## reaction of adsorbed BF with adsorbed H to form adsorbed HF and adsorbed B on iridium (211)
r²SCAN+rVV10//rev-vdW-DF2 results
remark: the same calculation in rev-vdW-DF2 missed its lab check
ΔE‡ from the separately adsorbed reactants: 2.10 eV

## initially bare Al(110), after adsorbing 13.3 Br per nm², reaction Br(g) → Br(surface), 0.90 nm² cell
r²SCAN+rVV10 results
remark: this method missed its lab check; a rebuilt layer, which a real surface needn't reach
integral reaction energy at this coverage, averaged from zero coverage: -3.16 eV

## clean NiSi(010) surface (indexed in Pnma with b as the shortest axis), N atom (bonded to 2 C and Si; one of 2 alike) of intact adsorbed SiH(NMe2)3, adsorbate coverage of 0.89 per nm²
RPBE ΔSCF on r²SCAN+rVV10 geometries results
remark: its lab check passed, but had no case like this; the thin slab distorts; the surface is metastable, as it has a lower form; at best metastable, as a reacted form is lower; the hole is probably overscreened in this small cell
Fermi-referenced N 1s XPS binding energy calibrated to a single measured peak: 398.85 eV

## polar orthorhombic ZrO<sub>2</sub> with Te substituting for 6.25% of the cations, zero stress, single Zr<sub>30</sub>Te<sub>2</sub>O<sub>64</sub> SQS, single domain, axis 1 ∥ long axis, axis 3 ∥ P (fluorite reference)
r²SCAN+rVV10 results
remark: not checked against measurements
stiffness coefficient C11: 358 GPa
stiffness coefficient C22: 364 GPa
stiffness coefficient C33: 355 GPa
stiffness coefficient C23: 122 GPa
stiffness coefficient C13: 110 GPa
stiffness coefficient C12: 144 GPa

## CaZrO<sub>3</sub> with the perovskite structure, (110) film, biaxial ε<sub>∥</sub> = +2%, SG Pnma, pc axes a ≤ b, monodomain, 0 K, const. strain
r²SCAN+rVV10 with PBEsol's Born charges and ε∞ results
remark: not checked against measurements
effective dielectric constant perpendicular to the film plane over a ±1 MV/cm field range: 29.9
out-of-plane polarization change ΔP<sub>⊥</sub> under an applied field of 1 MV/cm: 2.56 μC cm⁻²
dielectric energy storage density under a field of 1 MV/cm perpendicular to the film: 1.28 J/cm³

## wet-etch step in which HBr in water breaks the Ga-O bond of the Ga<sub>2</sub>O<sub>3</sub> cluster model Ga(OH)<sub>2</sub>(H<sub>2</sub>O)-OGa(OH)<sub>2</sub>(H<sub>2</sub>O), microsolvated by 3 additional H2O, c(preassociated etchant) = 1 mol/L, entering ligand first adds to the metal center
ωB97M-V/C-PCM//B3LYP-D4 results
remark: this method missed its lab check; the change with temperature is unreliable; the metal has fewer neighbors than in many solids, so may react far more easily than its film; the metal may hold too few waters; ωB97M-V's barriers on metals are below measured ones; forms with a further bridge, which can be much lower, were left out
lg(k/s⁻¹) per bond from Eyring theory at 80 °C and c(preassociated etchant) = 1 mol/L: 8.4

## SiH2(NHtBu)2 adsorbed on Si(111), with one CH3 on each top Si atom, molecularly adsorbed at 0.65 per nm²
RPBE-D3//r²SCAN+rVV10 results
remark: not checked against measurements
adsorbate binding energy E<sub>b</sub> (more negative = stronger binding): -0.48 eV

## a-In-Zn-O (cation ratio In:Zn = 1:1), In atom (bonded to 6 O; 3.26 Å from the defect) at interstitial H (charge -1; as H on metal; nearest metals Zn at 1.7 Å, In at 1.8 Å, In at 3.1 Å, Zn at 3.1 Å and In at 3.3 Å)
r2SCAN results
remark: not checked against measurements; a learned potential made the glass; usually not the lowest form at this charge; includes a lasting rearrangement of the glass; without the cell's charged background, about 0.2 eV higher per unit of positive charge; with the core hole its sign may differ
initial-state ΔBE(In 1s) vs. the In mean in the defect-free film: -0.48 eV
initial-state chemical shift of the In 1s XPS binding energy from the same atom's defect-free value: -0.29 eV

## SiMe2Cl2 adsorbed on bare α-Al2O3(0001), coverage 0.73 per nm², reacted: split into SiC2H6Cl (on O) and Cl (on Al), 1 Si-Cl bond opened
rev-vdW-DF2//r²SCAN+rVV10 results
remark: not checked against measurements; other products may be lower
reactive chemisorption energy, gas-phase reference (negative = exothermic): -1.86 eV

## amorphous In-Ga-Zn oxide (In:Ga:Zn = 2:1:1), O atom (bonded to 1 In, 1 Ga and 1 Zn at 1.86 to 2.14 Å), defect-free, quenched sample 2
r2SCAN results
remark: such values missed their lab check; a learned potential made the glass
¹⁷O quadrupole coupling C_Q (eQV_zz/h): 4.12 MHz
EFG tensor asymmetry: 0.77

## am-HfO<sub>2</sub> with a surface OH concentration of 6.7 per nm², surface Hf atom (bonded to 6 O, and to F of the adsorbate; 3.2 Å below the adsorbate-free surface's top heavy atom; one of 2 alike) beside intact adsorbed HfF4, adsorbate coverage of 0.84 per nm²
r²SCAN ΔSCF on r²SCAN+rVV10 geometries results
remark: its lab check passed, but had no case like this; one small patch, and a learned potential made the glass; less sure for a transition metal in a compound
XPS chemical shift of Hf 4f7/2 from the substrate component: 0.47 eV
initial-state term of ΔE<sub>B</sub>(Hf 4f7/2) relative to the substrate line: 0.33 eV
final-state term of ΔE<sub>B</sub>(Hf 4f7/2) relative to the substrate peak: 0.14 eV

## the gas-phase dissociative electron attachment e⁻ + C2F5CH2OH → CF3CF2CH2⁻ (much stretched) + OH, parent molecule: 2,2,3,3,3-pentafluoro-1-propanol
r²SCAN-D4//ωB97X-D3(BJ) results
remark: not checked against measurements
thermochemical onset at 0 K: 2.04 eV

## Ruddlesden-Popper-type Ba<sub>3</sub>Hf<sub>2</sub>O<sub>7</sub>, (001)-oriented film under +2% biaxial strain, space group I4/mmm, axes of the ideal Ruddlesden-Popper cell with a ≤ b
r²SCAN+rVV10 results
remark: this method missed its lab check; functionals give different space groups; r2SCAN+rVV10 missed a lab check of how strain shifts anatase's soft mode
soft-mode frequency along the a axis: 97 cm⁻¹
wavenumber of the soft transverse optical phonon polarised along b: 97 cm⁻¹
soft-mode frequency along the c axis: 126 cm⁻¹
proportion of the ionic dielectric response along a arising from the soft phonon: 0.28
ratio of the soft-mode dielectric strength to the ionic permittivity along b: 0.28
ratio of the soft-mode dielectric strength to the ionic permittivity along c: 0.25

## the reaction SiHF* → SiH* + F* on Mo(110)
harmonic transition-state theory on RPBE//rev-vdW-DF2 results
lg(k<sub>fwd</sub>/s⁻¹) at 200 °C: 1.8
lg(k<sub>fwd</sub>/s⁻¹) at 300 °C: 3.7
lg(k<sub>fwd</sub>/s⁻¹) at 400 °C: 5.0
lg(k<sub>rev</sub>/s⁻¹) at 300 °C, site-normalised, unit coverages: 6.5

## gas-phase reaction MnCp(CO)2(PMe3) → MnCp(CO)(PMe3) + CO
ωB97M-V//PBE0-D3(BJ) results
remark: this method missed its lab check; unsure, as CCSD(T) disagrees
ΔH<sub>diss</sub>(298 K) of the bond: 176.7 kJ/mol
ΔG (298 K, 1 bar): 119 kJ/mol
ΔG (500 K, 1 bar): 81 kJ/mol
ΔG (700 K, 1 bar): 42 kJ/mol

## amorphous SiO<sub>2</sub> containing one OH for every six silicon atoms (simulated as Si<sub>36</sub>O<sub>75</sub>H<sub>6</sub>), reaction Si-OH + HF → Si-F + H2O of one molecule with one Si-OH bond, at one Si–O–H site with a 118° angle, chosen for a low-energy product, scissile bond 1.6 Å, 4 O on the attacked Si, 1 H and 1 Si on the leaving O
PBE0-D3(BJ) on r²SCAN+rVV10 geometries results
remark: not checked against measurements; the glass is a bond-switching model
reactant complex energy with respect to the isolated molecule and the empty glass: -0.24 eV